r2SCAN molecular dynamics run on tungsten diselenide, struck Se lattice atom, 2H polytype, bonded to 3 W, 150-atom cell at 0 K, r2SCAN+rVV10 lattice, recoil about 3° off [0001] and 47° from a bonded neighbour, impact parameter 0.2 Å to the Se atom 3.3 Å ahead (remark: not checked against measurements; from the kinematics of one head-on collision with a free atom) finished: minimum incident H ion energy to transfer the threshold displacement energy (any surviving defect) = 824 eV, minimum incident He ion energy to transfer the threshold displacement energy (any surviving defect) = 223 eV, minimum incident B ion energy to transfer the threshold displacement energy (any surviving defect) = 96.8 eV, minimum incident F ion energy to transfer the threshold displacement energy (any surviving defect) = 65.6 eV, minimum incident Ar ion energy to transfer the threshold displacement energy (any surviving defect) = 45.9 eV, minimum incident As ion energy to transfer the threshold displacement energy (any surviving defect) = 41.0 eV